Computed values

Sn5SbTe4 (No. 139) | r2SCAN | modulus of elasticity in shear 24 GPa | Young's modulus of elasticity 62 GPa
SiAs4Se4 (P-3m1) | r2SCAN+D4 | modulus of elasticity in shear 25 GPa | Young's modulus of elasticity 60 GPa
Hf4GaN2 (No. 194) | r2SCAN | modulus of elasticity in shear 111 GPa | Young's modulus of elasticity 276 GPa
CuCd2GaTe4 (I-42m) | r2SCAN+rVV10 | modulus of elasticity in shear 19 GPa | Young's modulus of elasticity 50 GPa
MgCd3Se4 (P-43m) | r2SCAN | modulus of elasticity in shear 16 GPa | Young's modulus of elasticity 43 GPa
CrFeSi2 (No. 4) | r2SCAN | modulus of elasticity in shear 134 GPa | Young's modulus of elasticity 323 GPa
AuSi (No. 63) | r2SCAN | modulus of elasticity in shear 29 GPa | Young's modulus of elasticity 77 GPa
GaTe (No. 160) | r2SCAN+D4 | modulus of elasticity in shear 16 GPa | Young's modulus of elasticity 40 GPa
HgZn2Se3 (No. 9) | r2SCAN+rVV10 | modulus of elasticity in shear 23 GPa | Young's modulus of elasticity 61 GPa
Li4MgPd6Ag4Si16 (No. 216) | r2SCAN | modulus of elasticity in shear 57 GPa | Young's modulus of elasticity 135 GPa
Hf6CN2 (P-31m) | r2SCAN | modulus of elasticity in shear 75 GPa | Young's modulus of elasticity 197 GPa
Ge2Te3 (No. 12) | r2SCAN | modulus of elasticity in shear 3 GPa | Young's modulus of elasticity 8 GPa